α-Al<sub>2</sub>O<sub>3</sub> in R-3c, Al vacancy defect neighboring a C-on-Al substitution, charge +3, spin 5/2, about C1 symmetry, nucleus: Al with 6 O at 1.83 to 2.00 Å, 1.98 Å from the atom with the most spin by HSE06 (remark: the isotropic part lacks core polarization) => smallest-magnitude principal value of the ²⁷Al hyperfine tensor -7.66 MHz, ²⁷Al principal hyperfine constant A<sub>ii</sub> (middle in magnitude) -7.87 MHz, principal ²⁷Al hyperfine coupling of largest magnitude -7.96 MHz
w-AlN, native N interstitial neighboring the H interstitial, charge -1, spin 1/2, about Cs symmetry, nucleus: Al with 5 N at 1.93 to 2.00 Å, 1.93 Å from the atom with the most spin by HSE06 (remark: this charge is never the stable one; the isotropic part lacks core polarization) => smallest-magnitude principal value of the ²⁷Al hyperfine tensor 5.72 MHz, ²⁷Al principal hyperfine constant A<sub>ii</sub> (middle in magnitude) -10.3 MHz, principal ²⁷Al hyperfine coupling of largest magnitude -11.1 MHz